Calculated properties

| compound | symmetry | case | functional | remark | result |
|---|---|---|---|---|---|
| NbTaLa₂O₈ | #5 | - | G0W0+BSE | doubtful | ground-state direct-exciton binding energy 1.047 eV; energy of the lowest optically active exciton 5.589 eV; refractive index at 589 nm including excitonic effects 2.133 |
| Ga₂BaGe₂ | #164 | Cu atom occupying a Ge lattice site (Cu_Ge), x_Cu = 25% | PBEsol | - | D(E) averaged from about 0.4 eV below to about 0.4 eV above E_F 0.411 states/eV per atom |
| half-Heusler HfPtPb | F-43m | (110) surface, 9.1 Å film | TASK | - | work function φ 3.58 eV |
| Cu₂AsO₄ | #141 | P atom occupying an As lattice site (P_As), 1 in every 4 substituted | PBEsol | - | energy of substitution -3.44 eV |
| Bi₃GaHf₂ | #115 | neutral interstitial O (Oᵢ), relative to the pure elements, supercell of 24 atoms | r2SCAN+D3(BJ)-ATM | - | energy of formation -3.18 eV |
| Fe11Si5 | Pm-3m | Os substituting for Fe (next to 3 Fe and 5 Si), 1 in 22 | r2SCAN | doubtful | energy of substitution -0.29 eV |
| Mg₂SiGePAs₃ | #1 | - | PBEsol | - | cell volume per atom 23.3 Å3/atom |
| CoWZrSi₂ | #119 | - | SevenNet-0 (machine-learned potential) | - | Voigt–Reuss–Hill shear modulus 29.19 GPa; E_VRH 83.40 GPa; second-order elastic constant C11 199.2 GPa; second-order elastic constant C12 195.9 GPa; second-order elastic constant C13 173.2 GPa; second-order elastic constant C33 276.7 GPa |
| (010)-oriented Al₄InAs₂Sb₃ surface | #8 | slab thickness = 4.3 Å | LDA | - | electron affinity 3.81 eV |
| AlAg₅ | #123 | neutral Ag vacancy (V_Ag) (site 2 of 3), 24-atom simulation cell, Ag-rich chemical potentials | PBEsol | - | energy of formation 0.93 eV |
| L21 AlCo₂Ta | - | Pb atom occupying an Al lattice site (Pb_Al), 1 in every 8 substituted | rMS-RPBEl | doubtful: it includes the strain energy of another functional's geometry | energy of substitution 2.80 eV |
| MoTaS₃Se | #8 | - | r2SCAN+D3(BJ) | - | unit cell dimension a 12.38 Å; b lattice parameter 3.291 Å; c 5.697 Å |
| Sc₃As₂Se | #12 | Ge atom occupying an As lattice site (Ge_As), 1 in every 10 substituted | r2SCAN | - | D(E) averaged from about 0.4 eV below to about 0.4 eV above E_F 0.279 states/eV per atom |
| MnFe2Pt8 | C2/m | (001) surface, 11.8 Å film | HSE06 | doubtful: it includes the strain energy of another functional's geometry | surface formation energy 1.92 J m-2 |
| ThSiSe | #139 | neutral Se vacancy (V_Se), 30-atom host supercell | GAM | - | D(E) averaged from about 0.4 eV below to about 0.4 eV above E_F 0.340 states/eV per atom |
| dehydroxylated pyrophyllite (Al₂Si₄O₁₁) | - | 2D sheet, thickness 1 layer | HSE06+D3 | - | calculated E_g (direct) 6.287 eV |